DFT results

Within r2SCAN, GeLa₂Pd₂ in C2/c, No. 15 is found to have an atomic volume of 22.6 Å^3/atom.